InS (space group Pnnm, No. 58), (100) in-plane biaxial strain of +0.5% / DFT-r2SCAN / E_strain: 0.240 meV per atom / average in-plane normal stress (+ tensile, − compressive): 0.278 GPa
PoTeSe₄ (space group P2/m, No. 10), +3.6% shear, axes [100] and [010] / PET-MAD-S 1.6+D3(BJ) (machine-learned potential) / E_strain: 2.553 meV per atom / shear stress component: 0.799 GPa
3R-MoSe₂, uniaxial strain ∥ [0001]: -0.8% / rev-vdW-DF2 / E_strain: 0.261 meV per atom / uniaxial stress σ (positive in tension): -0.368 GPa
wurtzite CdSe (space group P6₃mc, No. 186), uniaxial strain ∥ [112̄0]: -0.75% / MS-B86bl / E_strain: 0.296 meV per atom / uniaxial stress σ (positive in tension): -0.339 GPa